We ran RPBE//rev-vdW-DF2 on the reaction IrCp(CO)2* → Ir(cyclo[CCHCHCHCH])(CO)2* + H* on Ir(111) precovered with 3.7 NH per nm² (1.61 nm² cell) (remark: the layer has a lower arrangement that the search missed; the layer rearranges into a higher form than its reference, and a lower one may exist; the search may have missed a lower arrangement of the layer) and found that its energy of the activated complex relative to the reactant in the gas phase is 0.24 eV and its coverage-induced shift of the transition-state energy from its clean-surface value, both relative to the gas phase is 0.92 eV. We ran r2SCAN+rVV10//rev-vdW-DF2 on the decomposition of surface-bound MoI4 to surface-bound MoI3 and I on Mo(110) with 3.6 coadsorbed C2H5 per nm² (1.12 nm² cell) (remark: the same calculation in rev-vdW-DF2 missed its lab check on clean surfaces' barriers; the barrier may be too high, as the path starts above the reactants' lowest state; the saddle has no imaginary mode on a rigid slab; the layer rearranges into a higher form than its reference, and a lower one may exist) and found that its energy of the activated complex relative to the reactant in the gas phase is -5.06 eV. We ran rev-vdW-DF2 on SiH3OC(CH3)(CHC(CH3)(O))* → SiH3* + acac* on Ru(10-11) (acac: acetylacetonate) (remark: this method missed its lab check; the path may rise further; it probably has a faster way to split; only an estimate, as no saddle converged) and found that its energy of the activated complex relative to the reactant in the gas phase is -1.09 eV. When the reaction Rh(acac)(CO)2* → Rh(CO)2* + acac* on Rh(211) precovered with 1.7 acac per nm² (1.78 nm² cell, acac: acetylacetonate) is calculated with RPBE//rev-vdW-DF2 (remark: any barrier to entering the layer is left out), the energy of the activated complex relative to the reactant in the gas phase is 0.88 eV.